Relaxed structures from a DFT study of the reaction O-H* + TiCl4 → O-TiCl3* + HCl (first ligand exchange) on amorphous Al2O3 with 7.2 OH per nm²

They can include metastable forms and reference structures, such as a clean host or a free molecule. Learned potentials proposed many of the starting structures, and made any amorphous part.

A slab (Al36Cl4H14O61Ti), relaxed in r2SCAN+rVV10 with the first 52 atoms held:
116
Lattice="10.3634 0 0 -0.0736 10.699 0 0 0 27.5" pbc="T T F"
H 0.559 4.656 6
H 9.607 0.713 6.199
H 5.632 10.403 6.731
O 0.467 5.129 6.829
O 9.748 10.666 6.761
H 9.216 6.821 7.071
O 5.081 10.394 7.52
H 5.85 3.325 7.611
H 1.074 0.032 7.696
O 8.667 6.339 7.703
O 9.895 2.857 7.856
O 7.309 9.059 7.923
O 7.394 1.112 8.008
O 5.21 2.731 8.013
O 2.407 3.369 8.13
Al 9.449 4.684 8.081
Al 1.776 5.05 8.104
O 2.843 6.349 8.106
Al 8.641 10.293 8.097
O 1.708 0.529 8.281
Al 1.059 2.227 8.485
Al 5.694 1.061 8.626
O 7.882 4.029 8.639
O 9.609 8.793 8.656
Al 8.473 2.212 8.85
Al 5.698 9.097 8.78
Al 8.071 7.672 8.858
O 3.776 9.044 9.201
Al 3.864 3.176 9.336
O 0.419 4.942 9.326
O 9.387 0.712 9.424
Al 3.141 7.388 9.432
O 4.031 1.361 9.509
O 6.329 7.542 9.528
Al 2.936 10.63 9.5
O 5.972 10.427 9.972
Al 6.879 4.149 10.114
O 0.801 2.328 10.245
O 5.134 4.168 10.174
Al 10.305 8.272 10.16
O 1.593 7.613 10.329
O 9.011 7.104 10.36
O 7.605 2.534 10.503
O 2.728 4.054 10.619
Al 0.226 0.58 10.739
O 4.096 6.629 10.674
Al 0.954 4.024 10.781
O 1.936 10.629 10.955
O 7.274 5.504 11.122
Al 5.875 6.843 11.183
O 9.971 9.604 11.252
Al 4.009 4.947 11.604
Al 5.883 10.121 11.641
Al 8.89 5.937 11.7
O 10.055 4.556 11.942
Al 8.016 1.81 12.09
Al 1.995 7.272 12.083
O 9.735 1.304 12.213
O 6.373 8.457 12.203
O 4.39 10.549 12.502
O 6.884 0.547 12.582
O 2.475 5.646 12.574
O 5.24 5.969 12.614
O 0.282 7.433 12.669
Al 2.556 10.392 12.683
O 4.486 3.598 12.815
Al 10.104 9.136 12.9
O 2.757 8.528 13.062
O 7.62 3.109 13.188
O 2.304 1.443 13.273
O 8.615 5.935 13.505
O 0.9 10.229 13.525
Al 0.408 1.212 13.721
Al 3.51 2.536 13.814
Al 6.013 3.35 13.796
Al 9.681 4.362 13.797
Al 7.082 8.533 13.884
Al 5.371 0.229 14.044
O 8.831 8.618 13.964
O 0.2 2.895 14.326
Al 2.251 5.399 14.318
Al 5.146 6.157 14.317
O 5.081 1.911 14.493
O 0.542 5.514 14.527
Al 9.965 7.052 14.462
H 1.562 3.331 14.728
O 2.537 3.696 14.783
O 6.498 7.165 14.8
O 6.653 10.021 14.815
O 6.049 4.732 14.916
O 3.508 6.544 14.867
Al 2.874 8.334 14.94
O 3.925 9.969 14.904
O 9.439 0.856 14.968
Al 7.646 5.651 15.093
O 1.011 8.034 15.179
O 8.639 4.166 15.35
Al 9.251 2.53 15.708
Al 8.06 10.661 15.73
O 8.863 6.753 15.943
H 3.917 10.075 15.873
H 0.907 8.269 16.111
O 7.754 1.611 16.446
H 8.582 7.597 16.358
Cl 1.836 0.945 16.585
O 3.068 8.546 16.689
O 8.454 9.391 16.84
H 7.021 1.936 16.973
O 10.308 2.987 17.14
H 10.05 3.902 17.33
H 3.087 7.779 17.262
H 8.932 9.583 17.648
Cl 4.141 2.94 17.718
Cl 1.746 5.163 17.712
Ti 1.888 2.88 17.778
Cl 1.512 2.32 19.846

A slab (Al36Cl4H14O61Ti), relaxed in r2SCAN+rVV10 with the first 52 atoms held:
116
Lattice="10.3634 0 0 -0.0736 10.699 0 0 0 27.5" pbc="T T F"
H 0.559 4.656 6
H 9.607 0.713 6.199
H 5.632 10.403 6.731
O 0.467 5.129 6.829
O 9.748 10.666 6.761
H 9.216 6.821 7.071
O 5.081 10.394 7.52
H 5.85 3.325 7.611
H 1.074 0.032 7.696
O 8.667 6.339 7.703
O 9.895 2.857 7.856
O 7.309 9.059 7.923
O 7.394 1.112 8.008
O 5.21 2.731 8.013
O 2.407 3.369 8.13
Al 9.449 4.684 8.081
Al 1.776 5.05 8.104
O 2.843 6.349 8.106
Al 8.641 10.293 8.097
O 1.708 0.529 8.281
Al 1.059 2.227 8.485
Al 5.694 1.061 8.626
O 7.882 4.029 8.639
O 9.609 8.793 8.656
Al 8.473 2.212 8.85
Al 5.698 9.097 8.78
Al 8.071 7.672 8.858
O 3.776 9.044 9.201
Al 3.864 3.176 9.336
O 0.419 4.942 9.326
O 9.387 0.712 9.424
Al 3.141 7.388 9.432
O 4.031 1.361 9.509
O 6.329 7.542 9.528
Al 2.936 10.63 9.5
O 5.972 10.427 9.972
Al 6.879 4.149 10.114
O 0.801 2.328 10.245
O 5.134 4.168 10.174
Al 10.305 8.272 10.16
O 1.593 7.613 10.329
O 9.011 7.104 10.36
O 7.605 2.534 10.503
O 2.728 4.054 10.619
Al 0.226 0.58 10.739
O 4.096 6.629 10.674
Al 0.954 4.024 10.781
O 1.936 10.629 10.955
O 7.274 5.504 11.122
Al 5.875 6.843 11.183
O 9.971 9.604 11.252
Al 4.009 4.947 11.604
Al 5.884 10.121 11.641
Al 8.89 5.937 11.7
O 10.055 4.556 11.942
Al 8.016 1.81 12.09
Al 1.995 7.272 12.083
O 9.736 1.303 12.213
O 6.373 8.456 12.203
O 4.39 10.549 12.502
O 6.886 0.546 12.581
O 2.474 5.647 12.574
O 5.24 5.969 12.614
O 0.282 7.434 12.669
Al 2.556 10.392 12.683
O 4.486 3.598 12.815
Al 10.104 9.136 12.899
O 2.757 8.528 13.062
O 7.621 3.109 13.188
O 2.304 1.443 13.273
O 8.615 5.935 13.505
O 0.9 10.228 13.526
Al 0.407 1.212 13.721
Al 3.51 2.536 13.814
Al 6.013 3.35 13.796
Al 9.681 4.362 13.797
Al 7.081 8.533 13.884
Al 5.37 0.228 14.045
O 8.831 8.619 13.964
O 0.198 2.894 14.325
Al 2.25 5.4 14.318
Al 5.146 6.156 14.317
O 5.081 1.91 14.493
O 0.541 5.514 14.526
Al 9.965 7.052 14.461
H 1.563 3.332 14.729
O 2.537 3.697 14.783
O 6.497 7.165 14.8
O 6.653 10.021 14.814
O 6.049 4.732 14.916
O 3.508 6.544 14.868
Al 2.874 8.334 14.94
O 3.923 9.97 14.903
O 9.441 0.855 14.97
Al 7.646 5.651 15.093
O 1.011 8.032 15.179
O 8.638 4.166 15.35
Al 9.252 2.531 15.708
Al 8.06 10.66 15.73
O 8.863 6.753 15.942
H 3.912 10.077 15.872
H 0.91 8.261 16.113
O 7.755 1.611 16.445
H 8.581 7.597 16.356
Cl 1.848 0.957 16.587
O 3.066 8.551 16.688
O 8.452 9.389 16.839
H 7.021 1.938 16.97
O 10.309 2.991 17.14
H 10.048 3.906 17.327
H 3.086 7.786 17.264
H 8.936 9.576 17.644
Cl 4.144 2.976 17.704
Cl 1.733 5.179 17.706
Ti 1.892 2.895 17.774
Cl 1.529 2.337 19.844

A slab (Al36Cl4H14O61Ti), relaxed in r2SCAN+rVV10 with the first 52 atoms held:
116
Lattice="10.3634 0 0 -0.0736 10.699 0 0 0 27.5" pbc="T T F"
H 0.559 4.656 6
H 9.607 0.713 6.199
H 5.632 10.403 6.731
O 0.467 5.129 6.829
O 9.748 10.666 6.761
H 9.216 6.821 7.071
O 5.081 10.394 7.52
H 5.85 3.325 7.611
H 1.074 0.032 7.696
O 8.667 6.339 7.703
O 9.895 2.857 7.856
O 7.309 9.059 7.923
O 7.394 1.112 8.008
O 5.21 2.731 8.013
O 2.407 3.369 8.13
Al 9.449 4.684 8.081
Al 1.776 5.05 8.104
O 2.843 6.349 8.106
Al 8.641 10.293 8.097
O 1.708 0.529 8.281
Al 1.059 2.227 8.485
Al 5.694 1.061 8.626
O 7.882 4.029 8.639
O 9.609 8.793 8.656
Al 8.473 2.212 8.85
Al 5.698 9.097 8.78
Al 8.071 7.672 8.858
O 3.776 9.044 9.201
Al 3.864 3.176 9.336
O 0.419 4.942 9.326
O 9.387 0.712 9.424
Al 3.141 7.388 9.432
O 4.031 1.361 9.509
O 6.329 7.542 9.528
Al 2.936 10.63 9.5
O 5.972 10.427 9.972
Al 6.879 4.149 10.114
O 0.801 2.328 10.245
O 5.134 4.168 10.174
Al 10.305 8.272 10.16
O 1.593 7.613 10.329
O 9.011 7.104 10.36
O 7.605 2.534 10.503
O 2.728 4.054 10.619
Al 0.226 0.58 10.739
O 4.096 6.629 10.674
Al 0.954 4.024 10.781
O 1.936 10.629 10.955
O 7.274 5.504 11.122
Al 5.875 6.843 11.183
O 9.971 9.604 11.252
Al 4.009 4.947 11.604
Al 5.878 10.12 11.639
Al 8.893 5.934 11.704
O 10.067 4.559 11.957
Al 8.01 1.809 12.092
Al 1.991 7.281 12.08
O 9.732 1.31 12.209
O 6.367 8.452 12.193
O 4.383 10.553 12.494
O 6.879 0.545 12.58
O 2.47 5.651 12.56
O 5.236 5.97 12.616
O 0.283 7.437 12.677
Al 2.55 10.4 12.686
O 4.482 3.602 12.815
Al 10.103 9.143 12.903
O 2.752 8.532 13.065
O 7.604 3.098 13.197
O 2.292 1.457 13.27
O 8.626 5.937 13.511
O 0.896 10.241 13.527
Al 0.393 1.226 13.726
Al 3.503 2.541 13.807
Al 6.004 3.346 13.806
Al 9.704 4.37 13.825
Al 7.073 8.522 13.869
Al 5.362 0.23 14.038
O 8.823 8.623 13.961
Al 2.256 5.402 14.291
Al 5.139 6.156 14.318
O 0.174 2.89 14.36
O 5.063 1.91 14.497
Al 9.961 7.063 14.471
O 0.558 5.529 14.562
O 2.589 3.726 14.807
O 6.495 7.157 14.793
O 6.626 9.995 14.794
O 9.408 0.834 14.946
H 1.658 3.344 14.902
O 6.036 4.731 14.926
O 3.497 6.549 14.869
Al 2.864 8.344 14.943
O 3.901 9.987 14.891
Al 7.642 5.655 15.096
O 0.997 8.061 15.187
O 8.63 4.175 15.355
Al 9.174 2.509 15.678
Al 8.038 10.626 15.705
O 8.856 6.762 15.944
H 3.892 10.093 15.86
H 0.842 8.409 16.075
O 7.648 1.58 16.348
H 8.579 7.607 16.364
Cl 1.944 0.991 16.541
O 3.09 8.578 16.681
O 8.449 9.365 16.818
H 7.045 1.843 17.044
O 10.106 2.78 17.208
H 3.041 7.859 17.309
H 10.105 3.724 17.415
H 8.837 9.599 17.665
Ti 1.083 1.832 18.447
Cl 1.471 3.916 19.178
Cl 9.761 0.637 19.282
Cl 2.682 0.938 19.703

A slab (Al36Cl4H14O61Ti), relaxed in r2SCAN+rVV10 with the first 52 atoms held:
116
Lattice="10.3634 0 0 -0.0736 10.699 0 0 0 27.5" pbc="T T F"
H 0.559 4.656 6
H 9.607 0.713 6.198
H 5.632 10.403 6.731
O 0.467 5.129 6.828
O 9.748 10.666 6.761
H 9.216 6.821 7.071
O 5.081 10.394 7.52
H 5.85 3.325 7.611
H 1.074 0.032 7.696
O 8.667 6.339 7.703
O 9.895 2.857 7.856
O 7.309 9.059 7.923
O 7.394 1.112 8.008
O 5.21 2.731 8.013
O 2.407 3.369 8.13
Al 9.449 4.684 8.081
Al 1.776 5.05 8.104
O 2.843 6.349 8.106
Al 8.641 10.293 8.097
O 1.708 0.529 8.281
Al 1.059 2.227 8.485
Al 5.694 1.061 8.626
O 7.882 4.029 8.639
O 9.609 8.793 8.656
Al 8.473 2.212 8.85
Al 5.698 9.097 8.78
Al 8.071 7.672 8.858
O 3.776 9.044 9.201
Al 3.864 3.176 9.336
O 0.419 4.942 9.326
O 9.387 0.712 9.424
Al 3.141 7.388 9.432
O 4.031 1.361 9.509
O 6.329 7.542 9.528
Al 2.936 10.63 9.5
O 5.972 10.427 9.972
Al 6.879 4.149 10.114
O 0.801 2.328 10.245
O 5.134 4.168 10.174
Al 10.305 8.272 10.16
O 1.593 7.613 10.329
O 9.011 7.104 10.36
O 7.605 2.534 10.503
O 2.728 4.054 10.619
Al 0.226 0.58 10.739
O 4.096 6.629 10.674
Al 0.954 4.024 10.782
O 1.936 10.629 10.955
O 7.274 5.504 11.122
Al 5.875 6.843 11.183
O 9.971 9.604 11.252
Al 4.009 4.947 11.604
Al 5.893 10.118 11.639
Al 8.885 5.948 11.689
O 10.029 4.552 11.92
Al 8.024 1.811 12.085
Al 2.005 7.245 12.089
O 9.747 1.305 12.226
O 6.388 8.46 12.209
O 4.404 10.551 12.493
O 6.895 0.55 12.576
O 2.479 5.623 12.609
O 5.248 5.967 12.608
O 0.281 7.415 12.654
Al 2.579 10.393 12.672
O 4.465 3.598 12.835
Al 10.124 9.117 12.892
O 2.76 8.527 13.042
O 7.639 3.123 13.175
O 2.319 1.45 13.282
O 8.599 5.945 13.493
O 0.917 10.211 13.523
Al 0.45 1.183 13.711
Al 9.627 4.378 13.747
Al 6.011 3.355 13.778
Al 3.492 2.567 13.906
Al 7.099 8.545 13.893
Al 5.4 0.237 14.033
O 8.851 8.62 13.967
O 0.263 2.925 14.235
Al 5.151 6.162 14.31
Al 2.263 5.36 14.386
O 5.108 1.911 14.489
O 0.526 5.482 14.487
Al 9.981 7.035 14.453
H 1.16 3.261 14.594
O 6.504 7.176 14.802
O 6.707 10.054 14.817
O 2.584 3.702 14.94
O 6.07 4.741 14.895
O 3.524 6.564 14.855
Al 2.893 8.327 14.919
O 4.003 9.919 14.883
O 9.487 0.932 14.986
Al 7.644 5.66 15.088
O 1.026 8.006 15.156
O 8.644 4.151 15.318
Al 8.116 10.68 15.732
Al 9.258 2.561 15.785
O 8.877 6.736 15.936
H 3.996 10 15.856
H 0.937 8.237 16.092
Cl 2.058 1.042 16.42
H 8.613 7.583 16.354
O 7.825 1.61 16.531
O 3.041 8.59 16.671
O 8.546 9.399 16.812
H 7.05 1.931 17.002
O 0.138 3.104 16.98
H 10.246 4.003 17.234
Ti 2.233 3.145 17.293
H 3.075 7.833 17.256
Cl 4.485 3.222 17.402
Cl 1.886 5.425 17.421
H 8.994 9.583 17.639
Cl 1.946 2.666 19.419

A slab (Al36Cl3H13O61Ti), relaxed in r2SCAN+rVV10 with the first 52 atoms held:
114
Lattice="10.3634 0 0 -0.0736 10.699 0 0 0 27.5" pbc="T T F"
H 0.559 4.656 6
H 9.607 0.713 6.199
H 5.632 10.403 6.731
O 0.467 5.129 6.829
O 9.748 10.666 6.761
H 9.216 6.821 7.071
O 5.081 10.394 7.52
H 5.85 3.325 7.611
H 1.074 0.032 7.696
O 8.667 6.339 7.703
O 9.895 2.857 7.856
O 7.309 9.059 7.923
O 7.394 1.112 8.008
O 5.21 2.731 8.013
O 2.407 3.369 8.13
Al 9.449 4.684 8.081
Al 1.776 5.05 8.104
O 2.843 6.349 8.106
Al 8.641 10.293 8.097
O 1.708 0.529 8.281
Al 1.059 2.227 8.485
Al 5.694 1.061 8.626
O 7.882 4.029 8.639
O 9.609 8.793 8.656
Al 8.473 2.212 8.85
Al 5.698 9.097 8.78
Al 8.071 7.672 8.858
O 3.776 9.044 9.201
Al 3.864 3.176 9.336
O 0.419 4.942 9.326
O 9.387 0.712 9.424
Al 3.141 7.388 9.432
O 4.031 1.361 9.509
O 6.329 7.542 9.528
Al 2.936 10.63 9.5
O 5.972 10.427 9.972
Al 6.879 4.149 10.114
O 0.801 2.328 10.245
O 5.134 4.168 10.174
Al 10.305 8.272 10.16
O 1.593 7.613 10.329
O 9.011 7.104 10.36
O 7.605 2.534 10.503
O 2.728 4.054 10.619
Al 0.226 0.58 10.739
O 4.096 6.629 10.674
Al 0.954 4.024 10.781
O 1.936 10.629 10.955
O 7.274 5.504 11.122
Al 5.875 6.843 11.183
O 9.971 9.604 11.252
Al 4.009 4.947 11.604
Al 5.882 10.121 11.641
Al 8.893 5.931 11.704
O 10.063 4.552 11.953
Al 8.011 1.81 12.088
Al 1.991 7.278 12.081
O 9.733 1.312 12.206
O 6.367 8.451 12.194
O 4.385 10.548 12.5
O 6.886 0.545 12.58
O 2.477 5.655 12.568
O 5.238 5.968 12.617
O 0.278 7.435 12.671
Al 2.55 10.394 12.69
O 4.497 3.591 12.799
Al 10.096 9.137 12.901
O 2.75 8.532 13.065
O 7.619 3.106 13.188
O 2.298 1.44 13.299
O 8.619 5.929 13.511
O 0.891 10.233 13.526
Al 0.386 1.217 13.715
Al 3.513 2.541 13.799
Al 6.015 3.346 13.795
Al 9.696 4.355 13.821
Al 7.07 8.516 13.873
Al 5.351 0.227 14.047
O 8.819 8.62 13.962
Al 2.254 5.412 14.307
Al 5.142 6.153 14.32
O 0.196 2.881 14.365
O 5.076 1.912 14.493
O 0.549 5.519 14.536
Al 9.957 7.049 14.462
H 1.621 3.346 14.798
O 2.573 3.721 14.76
O 6.496 7.153 14.801
O 6.618 9.993 14.797
O 6.041 4.724 14.923
O 3.505 6.558 14.874
Al 2.858 8.345 14.942
O 3.869 10.008 14.9
O 9.428 0.827 14.953
Al 7.649 5.64 15.102
O 0.999 8.039 15.179
O 8.639 4.158 15.356
Al 9.205 2.509 15.709
Al 8.036 10.638 15.695
O 8.858 6.757 15.94
H 3.846 10.125 15.868
H 0.888 8.273 16.11
O 7.66 1.591 16.343
H 8.571 7.597 16.357
O 3.038 8.588 16.69
O 8.417 9.39 16.835
H 6.956 1.898 16.915
Cl 2.85 1.54 17.241
O 10.208 2.569 17.185
H 3.06 7.844 17.29
H 8.851 9.595 17.664
Cl 1.844 5.01 17.808
Ti 1.266 2.875 18.071
Cl 0.908 2.4 20.19

A slab (Al36Cl3H13O61Ti), relaxed in r2SCAN+rVV10 with the first 52 atoms held:
114
Lattice="10.3634 0 0 -0.0736 10.699 0 0 0 27.5" pbc="T T F"
H 0.559 4.656 6
H 9.607 0.713 6.199
H 5.632 10.403 6.731
O 0.467 5.129 6.829
O 9.748 10.666 6.761
H 9.216 6.821 7.071
O 5.081 10.394 7.52
H 5.85 3.325 7.611
H 1.074 0.032 7.696
O 8.667 6.339 7.703
O 9.895 2.857 7.856
O 7.309 9.059 7.923
O 7.394 1.112 8.008
O 5.21 2.731 8.013
O 2.407 3.369 8.13
Al 9.449 4.684 8.081
Al 1.776 5.05 8.104
O 2.843 6.349 8.106
Al 8.641 10.293 8.097
O 1.708 0.529 8.281
Al 1.059 2.227 8.485
Al 5.694 1.061 8.626
O 7.882 4.029 8.639
O 9.609 8.793 8.656
Al 8.473 2.212 8.85
Al 5.698 9.097 8.78
Al 8.071 7.672 8.858
O 3.776 9.044 9.201
Al 3.864 3.176 9.336
O 0.419 4.942 9.326
O 9.387 0.712 9.424
Al 3.141 7.388 9.432
O 4.031 1.361 9.509
O 6.329 7.542 9.528
Al 2.936 10.63 9.5
O 5.972 10.427 9.972
Al 6.879 4.149 10.114
O 0.801 2.328 10.245
O 5.134 4.168 10.174
Al 10.305 8.272 10.16
O 1.593 7.613 10.329
O 9.011 7.104 10.36
O 7.605 2.534 10.503
O 2.728 4.054 10.619
Al 0.226 0.58 10.739
O 4.096 6.629 10.674
Al 0.954 4.024 10.781
O 1.936 10.629 10.955
O 7.274 5.504 11.122
Al 5.875 6.843 11.183
O 9.971 9.604 11.252
Al 4.009 4.947 11.604
Al 5.872 10.116 11.636
Al 8.895 5.928 11.706
O 10.066 4.547 11.956
Al 8.008 1.811 12.09
Al 1.992 7.283 12.081
O 9.73 1.31 12.209
O 6.363 8.452 12.195
O 4.378 10.557 12.493
O 6.867 0.552 12.577
O 2.478 5.658 12.566
O 5.237 5.968 12.619
O 0.278 7.427 12.664
Al 2.547 10.397 12.681
O 4.488 3.593 12.808
Al 10.1 9.132 12.899
O 2.74 8.542 13.066
O 7.615 3.102 13.193
O 2.3 1.438 13.315
O 8.622 5.916 13.514
O 0.891 10.231 13.527
Al 0.384 1.214 13.722
Al 3.511 2.543 13.816
Al 6.011 3.35 13.8
Al 9.7 4.347 13.83
Al 7.075 8.514 13.874
O 8.822 8.603 13.946
Al 5.391 0.236 14.019
Al 2.257 5.425 14.302
Al 5.142 6.162 14.325
O 0.19 2.873 14.38
O 5.078 1.909 14.495
O 0.552 5.51 14.547
Al 9.95 7.041 14.454
O 2.591 3.74 14.792
O 6.502 7.153 14.8
O 6.648 9.999 14.786
H 1.655 3.361 14.874
O 6.038 4.728 14.926
O 3.504 6.577 14.872
O 3.981 9.925 14.898
O 9.43 0.813 14.957
Al 2.848 8.352 14.953
Al 7.65 5.638 15.111
O 0.991 8.018 15.175
O 8.638 4.152 15.369
Al 9.201 2.499 15.709
Al 8.045 10.624 15.711
O 8.86 6.756 15.939
H 4.055 9.993 15.863
H 0.951 8.046 16.142
O 7.657 1.584 16.341
H 8.573 7.603 16.35
O 2.978 8.466 16.722
O 8.394 9.362 16.836
H 6.977 1.883 16.945
Cl 2.815 1.357 17.049
O 10.194 2.47 17.203
H 2.664 9.2 17.252
H 8.94 9.552 17.605
Ti 0.994 1.832 18.262
Cl 0.174 10.604 19.098
Cl 1.449 3.28 19.848

A slab (Al36Cl3H13O61Ti), relaxed in r2SCAN+rVV10 with the first 52 atoms held:
114
Lattice="10.3634 0 0 -0.0736 10.699 0 0 0 27.5" pbc="T T F"
H 0.559 4.656 6
H 9.607 0.713 6.199
H 5.632 10.403 6.731
O 0.467 5.129 6.829
O 9.748 10.666 6.761
H 9.216 6.821 7.071
O 5.081 10.394 7.52
H 5.85 3.325 7.611
H 1.074 0.032 7.696
O 8.667 6.339 7.703
O 9.895 2.857 7.856
O 7.309 9.059 7.923
O 7.394 1.112 8.008
O 5.21 2.731 8.013
O 2.407 3.369 8.13
Al 9.449 4.684 8.081
Al 1.776 5.05 8.104
O 2.843 6.349 8.106
Al 8.641 10.293 8.097
O 1.708 0.529 8.281
Al 1.059 2.227 8.485
Al 5.694 1.061 8.626
O 7.882 4.029 8.639
O 9.609 8.793 8.656
Al 8.473 2.212 8.85
Al 5.698 9.097 8.78
Al 8.071 7.672 8.858
O 3.776 9.044 9.201
Al 3.864 3.176 9.336
O 0.419 4.942 9.326
O 9.387 0.712 9.424
Al 3.141 7.388 9.432
O 4.031 1.361 9.509
O 6.329 7.542 9.528
Al 2.936 10.63 9.5
O 5.972 10.427 9.972
Al 6.879 4.149 10.114
O 0.801 2.328 10.245
O 5.134 4.168 10.174
Al 10.305 8.272 10.16
O 1.593 7.613 10.329
O 9.011 7.104 10.36
O 7.605 2.534 10.503
O 2.728 4.054 10.619
Al 0.226 0.58 10.739
O 4.096 6.629 10.674
Al 0.954 4.024 10.781
O 1.936 10.629 10.955
O 7.274 5.504 11.122
Al 5.875 6.843 11.183
O 9.971 9.604 11.252
Al 4.009 4.947 11.604
Al 5.878 10.119 11.641
Al 8.891 5.932 11.705
O 10.061 4.551 11.948
Al 8.007 1.809 12.088
Al 1.994 7.273 12.083
O 9.728 1.308 12.204
O 6.367 8.453 12.199
O 4.383 10.551 12.502
O 6.876 0.546 12.583
O 2.483 5.649 12.578
O 5.238 5.971 12.618
O 0.282 7.434 12.667
Al 2.551 10.393 12.685
O 4.496 3.594 12.801
Al 10.101 9.135 12.9
O 2.752 8.531 13.065
O 7.612 3.101 13.187
O 2.3 1.44 13.304
O 8.621 5.932 13.509
O 0.894 10.234 13.522
Al 0.385 1.218 13.709
Al 3.514 2.544 13.794
Al 6.015 3.348 13.802
Al 9.701 4.355 13.813
Al 7.077 8.519 13.878
Al 5.367 0.232 14.042
O 8.825 8.62 13.96
Al 2.26 5.404 14.32
Al 5.148 6.157 14.322
O 0.197 2.88 14.354
O 5.07 1.914 14.498
O 0.554 5.515 14.524
Al 9.961 7.046 14.457
O 2.592 3.712 14.8
O 6.502 7.156 14.805
O 6.635 10.002 14.802
H 1.647 3.343 14.863
O 6.043 4.727 14.925
O 3.509 6.559 14.878
Al 2.86 8.344 14.94
O 3.903 9.995 14.907
O 9.439 0.824 14.956
Al 7.653 5.64 15.112
O 1.004 8.034 15.176
O 8.646 4.158 15.341
Al 9.223 2.51 15.7
Al 8.049 10.64 15.71
O 8.87 6.756 15.935
H 3.921 10.049 15.881
H 0.889 8.246 16.112
O 7.684 1.598 16.356
H 8.587 7.588 16.368
O 3.04 8.611 16.686
O 8.429 9.389 16.844
H 7.05 1.911 17.003
O 10.213 2.662 17.178
H 3.023 7.88 17.305
Cl 1.5 5.407 17.732
H 8.876 9.585 17.669
Ti 0.048 3.842 18.402
Cl 8.399 4.679 18.817
Cl 0.832 2.842 20.2

A slab (Al36Cl3H13O61Ti), relaxed in r2SCAN+rVV10 with the first 52 atoms held:
114
Lattice="10.3634 0 0 -0.0736 10.699 0 0 0 27.5" pbc="T T F"
H 0.559 4.656 6
H 9.607 0.713 6.198
H 5.632 10.403 6.731
O 0.467 5.129 6.828
O 9.748 10.666 6.761
H 9.216 6.821 7.071
O 5.081 10.394 7.52
H 5.85 3.325 7.611
H 1.074 0.032 7.696
O 8.667 6.339 7.703
O 9.895 2.857 7.856
O 7.309 9.059 7.923
O 7.394 1.112 8.008
O 5.21 2.731 8.013
O 2.407 3.369 8.13
Al 9.449 4.684 8.081
Al 1.776 5.05 8.104
O 2.843 6.349 8.106
Al 8.641 10.293 8.097
O 1.708 0.529 8.281
Al 1.059 2.227 8.485
Al 5.694 1.061 8.626
O 7.882 4.029 8.639
O 9.609 8.793 8.656
Al 8.473 2.212 8.85
Al 5.698 9.097 8.78
Al 8.071 7.672 8.858
O 3.776 9.044 9.201
Al 3.864 3.176 9.336
O 0.419 4.942 9.326
O 9.387 0.712 9.424
Al 3.141 7.388 9.432
O 4.031 1.361 9.509
O 6.329 7.542 9.528
Al 2.936 10.63 9.5
O 5.972 10.427 9.972
Al 6.879 4.149 10.114
O 0.801 2.328 10.245
O 5.134 4.168 10.174
Al 10.305 8.272 10.16
O 1.593 7.613 10.329
O 9.011 7.104 10.36
O 7.605 2.534 10.503
O 2.728 4.054 10.619
Al 0.226 0.58 10.739
O 4.096 6.629 10.674
Al 0.954 4.024 10.782
O 1.936 10.629 10.955
O 7.274 5.504 11.122
Al 5.875 6.843 11.183
O 9.971 9.604 11.252
Al 4.009 4.947 11.604
Al 5.889 10.114 11.638
Al 8.889 5.931 11.702
O 10.059 4.552 11.954
Al 8.011 1.819 12.092
Al 1.99 7.265 12.08
O 9.739 1.324 12.211
O 6.378 8.448 12.193
O 4.389 10.527 12.492
O 6.878 0.554 12.578
O 2.481 5.652 12.573
O 5.235 5.974 12.621
O 0.28 7.434 12.676
Al 2.553 10.408 12.688
O 4.514 3.571 12.77
Al 10.095 9.132 12.896
O 2.734 8.539 13.054
O 7.622 3.122 13.18
O 2.31 1.431 13.325
O 8.619 5.93 13.512
O 0.879 10.23 13.539
Al 0.388 1.21 13.719
Al 3.491 2.594 13.836
Al 6.009 3.337 13.789
Al 9.687 4.371 13.818
Al 7.07 8.509 13.877
Al 5.364 0.243 14.017
O 8.82 8.619 13.956
O 0.313 2.923 14.324
Al 2.276 5.362 14.321
Al 5.137 6.144 14.327
O 5.065 1.906 14.493
O 0.557 5.528 14.54
Al 9.964 7.051 14.463
H 1.247 3.252 14.658
O 2.636 3.75 14.803
O 6.495 7.149 14.807
O 6.611 9.992 14.786
O 9.382 0.933 14.925
O 6.051 4.72 14.919
O 3.499 6.597 14.866
Al 2.846 8.338 14.897
O 3.851 9.975 14.898
Al 7.649 5.633 15.102
O 1.004 8.064 15.208
O 8.662 4.139 15.343
Al 8.03 10.66 15.673
H 3.829 10.287 15.82
Al 9.152 2.513 15.882
O 8.863 6.753 15.938
H 0.807 8.309 16.122
H 8.574 7.598 16.348
O 7.589 1.568 16.369
O 3.018 8.463 16.741
O 8.469 9.398 16.772
H 6.988 1.757 17.091
O 10.151 2.44 17.265
H 9.042 9.59 17.519
H 0.265 3.191 17.612
Cl 4.031 0.438 17.984
Ti 2.998 9.131 18.296
Cl 0.847 9.322 18.835
Cl 4.132 7.862 19.691
